Calculated properties

DFT-r2SCAN gives Ta$_{3}$Y$_{7}$O$_{18}$ in #2 an electron effective mass at 10° from the normal to the ac plane of 0.98 m_0 and an effective mass of electrons at an angle of 10° to the crystallographic a axis of 1.7 m_0.
r2SCAN+rVV10 predicts that AgLa$_{2}$Sb in #123 has a plasma frequency ω$_{p}$ of 3.40 eV, a root-mean-square Fermi velocity of 4.45 ×10⁵ m/s, a ρ$_{0λ}$ product of 20.4 ×10⁻¹⁶ Ω m², a ħω_p,min of 3.16 eV, a highest plasma frequency ω$_{p}$ in any direction of 3.83 eV and a ρλ product along the best axis of 15.7 ×10⁻¹⁶ Ω m².
DFT-r2SCAN predicts that NbTa$_{2}$Hf in #71 has a Hf 5d partial density of states at the Fermi level per eV per Hf atom of 1.02, a Ta 5d partial density of states at the Fermi level per eV per Ta atom of 1.19 and a Nb 4d partial density of states at the Fermi level per eV per Nb atom of 1.29.
r2SCAN+rVV10 gives Ba$_{6}$AsTe$_{2}$At$_{3}$ in #12 a Fermi-level density of states g(E$_{F}$) in the presence of SOC of 0.44 per eV per atom.
DFT-r2SCAN gives Zn$_{3}$CuTa$_{2}$ in #194 a magnetisation μ$_{0M}$ of 0.068 T and a spin polarization at the Fermi level of -41 %.
DFT-HSE06 predicts that europic fluoride (EuF$_{3}$) in #164 has a calculated bandgap of 4.94 eV.
DFT-r2SCAN gives Ca2IrPdSn4 in Amm2 a calculated bandgap of 0.00 eV.
DFT-r2SCAN gives SnPtSc in #189 an interband imaginary permittivity ε″ at 0.5 eV of 0.83, an interband imaginary permittivity ε″ at 0.75 eV of 5.9, an interband imaginary permittivity ε″ at 1 eV of 20, an interband imaginary permittivity ε″ at 1.25 eV of 25, an interband imaginary permittivity ε″ at 1.5 eV of 27 and an interband imaginary permittivity ε″ at 2 eV of 20.
r2SCAN+U+rVV10 gives C$_{14}$H$_{30}$CoN$_{2}$O$_{16}$ in #2 a density of 1.77 g cm⁻³.
r2SCAN+rVV10 gives C$_{22}$H$_{26}$CdN$_{8}$O$_{6}$ in #2 a pressure derivative of the band gap of -132 meV/GPa, a calculated band gap volume deformation potential of 2.33 eV, a calculated direct-gap volume deformation potential a$_{V}$ of 2.41 eV and an incompressibility K of 17.6 GPa.
DFT-HSE06 gives Cs$_{2}$V$_{2}$O$_{9}$P$_{2}$ in #2 a calculated lowest direct bandgap of 3.83 eV.
r2SCAN+rVV10 shifted to the HSE06 gap gives Rb3Pb2SnCl9 in P-3m1 a long-wavelength refractive index of 1.97, an optical dielectric constant of 3.88, a refractive index at 589 nm of 2.23, a long-wavelength Δn of 0.002, a birefringence at 589 nm of 0.034 and a direct absorption onset at α = 1 μm⁻¹ of 2.16 eV.
DFT-r2SCAN gives BiGdO$_{4}$ in #15 a Bi 6p PDOS per atom integrated over occupied states of 1.1, a Bi 6p-band center vs. VBM (occupied states) of -3.84 eV, an O 2p PDOS per atom integrated over occupied states of 4.9 and an O 2p-band center vs. VBM (occupied states) of -1.89 eV.
DFT-r2SCAN predicts that TiRuRhZn in F-43m has a plasma frequency ω$_{p}$ of 4.87 eV, a root-mean-square Fermi velocity of 4.24 ×10⁵ m/s and a ρ$_{0λ}$ product of 9.63 ×10⁻¹⁶ Ω m².
DFT-r2SCAN predicts that K2NaNbOF5 in I4mm has a ⟨μ$_{spin}$(Nb)⟩ including induced moments of 1 μ_B.
DFT-r2SCAN predicts that PdNiSrAs$_{2}$ in #129 has a ħω_p (intraband, unscreened) of 4.02 eV, a minimum Drude plasma frequency over polarization directions of 1.52 eV, a lowest volume plasmon energy E$_{p}$ of 15.40 eV, a negative of the ratio of the real to the imaginary part of the permittivity at 633 nm of 0.69, a solar absorptance α$_{s}$ (opaque) of 42 % and a visible light transmission (VLT) through a 10 nm film of 50 %.
r2SCAN+U shifted to the HSE06 gap predicts that FeTlCs$_{2}$F$_{6}$ in #225 has a long-wavelength refractive index of 1.65, an optical dielectric constant of 2.71, a refractive index at 589 nm of 1.67, a ν$_{d}$ of 34, a direct absorption onset at α = 1 μm⁻¹ of 4.83 eV and a calculated onset energy in excess of the band gap E$_{g}$ of 0.89 eV.
DFT-HSE06 gives EuWF6 in C2/m a calculated lowest direct bandgap of 0.40 eV.
DFT-r2SCAN gives Pt$_{2}$Ca$_{3}$Ge$_{4}$ in #12 a reflectance at 450 nm of 46 %, a reflectance at 550 nm of 46 %, a reflectance at 633 nm of 53 % and a reflectance at 650 nm of 53 %.
r2SCAN+U gives KU$_{2}$P$_{3}$O$_{12}$ in #167 an average Bader volume of K of 21.9 Å3, an average Bader volume of U of 17.6 Å3, an average Bader volume of P of 2.8 Å3 and an average Bader volume of O of 18.2 Å3.
DFT-r2SCAN gives Ti2VIr in P4/mmm an EFG tensor eigenvalue V$_{zz}$ for Ti of 0.28 ×10²¹ V/m², an EFG asymmetry parameter η at the Ti site of 0.00, a Ti quadrupolar coupling magnitude of 1.70 MHz, a Ti NQR frequency ν$_{NQR}$ (highest line) of 0.364 MHz, an EFG tensor eigenvalue V$_{zz}$ for V of 4.59 ×10²¹ V/m² and an EFG asymmetry parameter η at the V site of 0.00.
r2SCAN+rVV10 gives PuIn$_{2}$RbBr$_{6}$ in #1 a net magnetic moment μ of 0.00 μB per atom.
DFT-HSE06 gives PtNi in #10 a calculated bandgap of 0.00 eV. As measured, Pt0.5Ni0.5 (alloy, disordered fcc, Fm-3m) has a band gap of 0 eV (a metal, no gap).
DFT-r2SCAN gives InZnIr in #47 a hyperbolic window width of 0.00 eV and a ⟨ε$_{2}$^inter⟩ (800–2500 nm) of 2.9.